First-principles data

Calculations on one impact of a neutral 25 eV Cl atom on fluorinated (-111) facet of m-HfO2 carrying 18.3 F per nm² (polar angle 0°, aim 0.1 Å from highest Hf, trajectory clearing F at 1.8 Å above the top by 0.54 Å and Hf at the top by 0.10 Å, T_slab = 0 K, at F_max on the projectile) with RPBE on r2SCAN geometries (remark: not checked against measurements; one trajectory, not a mean) yield a potential energy (relative to the slab at rest and the projectile far away) of 9.83 eV.

Calculations on a surface Co atom (bonded to 9 Co, and to 2 C of the adsorbate; 0.2 Å above the adsorbate-free surface's top heavy atom) beside intact adsorbed Mo(C6H6)2 on adsorbate-free Co (0001) facet (adsorbate coverage of 1.19 per nm²) with r2SCAN ΔSCF on r2SCAN+rVV10 geometries (remark: its lab check passed, but had no case like this; partly dissociated, with a bond stretched by over 18%; about the mean of a spin-split line) yield a core-level Co 2p3/2 binding-energy shift (relative to the substrate's own line) of -0.11 eV, an initial-state part of the Co 2p3/2 shift (relative to the substrate's own line) of -0.09 eV and a final-state (screening) part of the Co 2p3/2 shift (relative to the substrate's own line) of -0.02 eV.

With RPBE at r2SCAN's lattice, we obtain for the Mg_{Si}-P_{C} associate in 4H-carborundum in P63mc (4H phase, +2 charge state, C_3v configuration) (remark: the ground state's spin is unsure) a mean distance from Mg to 3 C neighbours (for the defect's Mg) of 2.080 Å.

With PBEsol on HSE06 geometries, we obtain for vanadium replacing Al in wurtzite aluminium nitride (charge -1, spin 3/2, about C1 symmetry, nucleus: Al with 4 N at 1.83 to 1.91 Å, 3.11 Å from the atom with the most spin) (remark: the isotropic part lacks core polarization) an isotropic ²⁷Al hyperfine coupling a of 8.86 MHz and an axial ²⁷Al hyperfine coupling b (A∥ = a + 2b) of -0.58 MHz.

Calculations on the reaction ZrCp(NMe2)3 → Zr(C5H5)(NMe2)2* + NMe2* (dissociative adsorption) on bare TiN(100) facet (1.16 nm² slab cell) with transition-state theory on r2SCAN+rVV10 (remark: this method missed its lab check on barriers; a structure isn't fully relaxed; crowded by its periodic images; its electronic state is in doubt) yield a log10 of the rate constant of crossing the barrier in s⁻¹ (from the adsorbed state, 100 °C) of 2.2, a log10 of the rate constant of crossing the barrier in s⁻¹ (from the adsorbed state, 200 °C) of 4.5, a log10 of the rate constant of crossing the barrier in s⁻¹ (from the adsorbed state, 300 °C) of 5.9 and a log10 of the rate constant of crossing the barrier in s⁻¹ (from the adsorbed state, 400 °C) of 7.0.

Calculations on one N2 molecule in a-SiOₓ (x = 1.75, Si40O70 model) with transition-state theory on r2SCAN+rVV10 (remark: not checked against measurements; the glass is a bond-switching model; uncertain by an order of magnitude or more; a real film may be far more permeable) yield a log10 of the permeability in mol/(m s Pa) (dilute gas, 25 °C, median over 5 cells) of -32.7, a log10 of the permeability in mol/(m s Pa) (dilute gas, 200 °C, median over 5 cells) of -26.2, a log10 of the permeability in mol/(m s Pa) (dilute gas, 400 °C, median over 5 cells) of -22.9 and a log10 of the permeability in mol/(m s Pa) (dilute gas, 900 °C, median over 5 cells) of -19.4.

Calculations on the aqueous equilibrium [Co(C4H4O6)(H2O)4]⁺ ⇌ [Co(C4H3O6)(H2O)3] + H2O + H⁺ (ligand, in any protonation state: L-tartrate) with PBE0-D3(BJ)/SMD//B3LYP-D4 with no outer waters and a literature proton hydration energy (remark: the same calculation in ωB97M-V/SMD missed its lab check; the method's mean absolute error on like measurements is 4.1 log units) yield a pKa at 25 °C of -1.6.

With PBEsol, we obtain for polar Pca2₁ Hf0.25Zr0.75O2 containing Sc on 6.25% of cation sites together with compensating O-site vacancies on 1.56% of O sites (cell relaxed to zero stress, single Zr23Hf7Sc2O63 SQS, all units switched together via the tetragonal structure) (remark: not checked against measurements) a switching barrier of 34.3 meV per formula unit, an energy of the reversed state relative to the start, with the dopants left in place of 3.9 meV per formula unit and a spontaneous polarization (half the charge switched along c) of 50.4 μC/cm².

Calculations on gaseous PMe2(tBu) (name: (tert-butyl)dimethylphosphine) with ωB97M-V//ωB97X-D3(BJ) yield a change in the cation's energy on relaxing from the neutral's geometry of -0.67 eV.

With r2SCAN+rVV10, we obtain for the reaction O-H* + SiH(NMe2)3 → O-SiH(NMe2)2* + HNMe2 (first ligand exchange) on Ge(100)-(2×1), with one OH and one H on each dimer, and every OH on the same side of the row (1.28 nm² cell) (remark: this method missed its lab check on barriers) an activation barrier (from the adsorbed state) of 0.61 eV, a transition-state energy (relative to the separated reactants) of -0.23 eV, a reverse barrier (from the adsorbed products) of 0.93 eV and an overall barrier (largest rise from any state to a later one, desorption included) of 0.61 eV.

With r2SCAN, we obtain for bulk BP (F-43m) in which Mg substitutes for 3.12% of the B (N_Mg = 1.3×10²¹ cm⁻³) (periodic dopants in charge state q = 0, undoped lattice parameters from r2SCAN, w/o SOC) (remark: not checked against measurements; its carriers are neither clearly free nor bound; the valence band edge is ill-defined) a calculated mean energy of the impurity band in the gap (above the valence band edge) of 0.08 eV, a calculated bottom of the impurity band in the gap (above the valence band edge) of -0.10 eV, a calculated top of the impurity band in the gap (above the valence band edge) of 0.34 eV, a filling of the impurity band in the gap of 60 %, a share on Mg of the impurity band in the gap of 3 % and a share on Mg's neighbors of the impurity band in the gap of 29 %.

Calculations on Re on Mo's site beside O on Se's site in free-standing monolayer 2H-MoSe2 with HSE06 (remark: a hybrid suits the metal reservoir poorly; a lower bound, as the guest's own compounds aren't counted; not checked against measurements) yield a formation energy when neutral (Mo-rich, with Re from hcp Re and O from O2 gas) of -0.47 eV and a formation energy when neutral (Se-rich, with Re from hcp Re and O from O2 gas) of -1.63 eV.

With PBEsol on HSE06 geometries, we obtain for the Ga_{Al}-Zr_{Al} associate in alpha-aluminum(III) oxide (charge 0, spin 1/2, about C1 symmetry, nucleus: Ga with 6 O at 1.89 to 2.08 Å, part of the defect, 2.85 Å from the atom with the most spin) (remark: this charge is never the stable one; the isotropic part lacks core polarization) an isotropic ⁶⁹Ga hyperfine coupling a of -7.34 MHz and an axial ⁶⁹Ga hyperfine coupling b (A∥ = a + 2b) of 1.24 MHz.

With LAK on r2SCAN geometries, we obtain for an O atom (bonded to 3 Ga; 3.00 Å from the defect) at an O vacancy with two H 3.4 and 5.8 Å away (charge +2; as one H on metal and a hydroxyl; the missing O was bonded to 2 Ga and 1 Zn; the metals nearest to the vacant site are Ga at 1.7 Å, Ga at 2.0 Å, Zn at 2.2 Å, Ga at 3.3 Å and Zn at 3.4 Å) in amorphous Ga-Zn mixed oxide with a molar Ga-to-Zn ratio of 2:1 (remark: such values missed their lab check; a learned potential made the glass; includes a lasting rearrangement of the glass) a quadrupole coupling C_Q of ¹⁷O of 4.21 MHz.

Calculations on Mn on Mg's site in MgO in Fm-3m (net spin 3 μB at charge +2 and 4 μB at charge +1) with HISS (remark: such barriers missed their lab check, and real ones can be far lower) yield a classical capture barrier from the configuration-coordinate curves (hole capture at charge +1) of 0.01 eV and a Marcus capture barrier (hole capture at charge +1) of 0.00 eV.

Calculations on an H on metal at an O vacancy holding one H (charge +1) in amorphous In-Ga-Zn oxide (In:Ga:Zn = 1:4:1) with r2SCAN (remark: such values missed their lab check, which had only other elements; a learned potential made the glass; some sites include a lasting rearrangement of the glass) yield a size of the quadrupole coupling C_Q of ²H (mean over 24 sites) of 0.073 MHz, a size of the quadrupole coupling C_Q of ²H (lowest of 24 sites) of 0.038 MHz, a size of the quadrupole coupling C_Q of ²H (highest of 24 sites) of 0.110 MHz, a scatter (1σ) of the size of the quadrupole coupling C_Q of ²H (over 24 sites) of 0.014 MHz, a size of the quadrupole coupling C_Q of ²H (mean over the 6 sites where it's bonded to 1 Ga) of 0.073 MHz and a size of the quadrupole coupling C_Q of ²H (mean over the 10 sites where it's bonded to 2 Ga) of 0.076 MHz.